Simulation summary

DFT-r2SCAN run on Mo2S2SeTe [Pm], sheet, 3 layers (remark: doubtful: the gap is so narrow that the bands may be inverted) finished: hole mass (harmonic mean over directions) = 2.865 m_e
TASK run on C5 Si3 Ti2 [Cm, monoclinic] (remark: doubtful) finished: hole mass (harmonic mean over directions) = 0.826 m_e
DFT-r2SCAN run on Ag1 Ga1 Hg2 S4 [I-42m, tetragonal] finished: hole mass (harmonic mean over directions) = 0.282 m_e, shear modulus (Hill average) = 17.13 GPa, Young's modulus (Hill average) = 47.10 GPa, elastic constant C11 = 77.84 GPa, elastic constant C12 = 56.82 GPa, elastic constant C13 = 55.91 GPa
DFT-PBEsol run on Ag1 Ga2 Li1 S4 [I-4, tetragonal] finished: hole mass (harmonic mean over directions) = 0.665 m_e, shear modulus (Hill average) = 22.34 GPa, Young's modulus (Hill average) = 59.35 GPa, elastic constant C11 = 77.67 GPa, elastic constant C12 = 46.09 GPa, elastic constant C13 = 49.40 GPa
DFT-PBEsol run on Ca4 Ge1 Se2 Te3 [P1, triclinic] finished: hole mass (harmonic mean over directions) = 0.635 m_e, energy of mixing from Ca4GeSe5 and Ca4GeTe5 in the I4 structure = 23.12 meV/atom
DFT-PBEsol run on Rb2TeSe2 [Cmc21] finished: hole mass (harmonic mean over directions) = 0.464 m_e, shear modulus (Hill average) = 12.13 GPa, Young's modulus (Hill average) = 30.07 GPa, Poisson's ratio (Hill average) = 0.239, longitudinal speed of sound in a polycrystal = 2.782 km/s
rSCAN run on C1 I2 Y2 [R-3m, rhombohedral], sheet, 1L finished: hole mass (harmonic mean over directions) = 0.362 m_e
DFT (LDA) run on S1 Se7 Sn4 [Cm, monoclinic], sheet, N = 2 layers finished: hole mass (harmonic mean over directions) = 0.323 m_e
optB88-vdW run on Mg3CdTi4N8 [P1] finished: hole mass (harmonic mean over directions) = 0.943 m_e
DFT (LDA) run on Au1 I1 [C2/m, monoclinic], sheet, 1L finished: hole mass (harmonic mean over directions) = 0.694 m_e
DFT (LDA) run on RbK4F5 [C2/m] (remark: doubtful) finished: hole mass (harmonic mean over directions) = 2.619 m_e
DFT (LDA) run on ScTeI [Pmmn], sheet, 3 layers finished: hole mass (harmonic mean over directions) = 0.219 m_e
DFT-r2SCAN run on Br1 F2 I1 Rb2 [Cmcm, orthorhombic] finished: hole mass (harmonic mean over directions) = 1.652 m_e, energy of mixing from RbIF and RbBrF in the I4/mmm structure = -16.42 meV/atom
DFT-HSE06 run on Cs2AgCoI4Cl2 [C2/m] finished: hole mass (harmonic mean over directions) = 1.459 m_e, energy of mixing from Cs2AgCoCl6 and Cs2AgCoI6 in the P-3m1 structure = 2.945 meV/atom
DFT (LDA) run on Y2Ag2S2TeSe [P1] finished: hole mass (harmonic mean over directions) = 0.434 m_e
SCAN run on Ge1 Hf1 Mg2 O6 [R3, rhombohedral] (remark: doubtful) finished: hole mass (harmonic mean over directions) = 1.655 m_e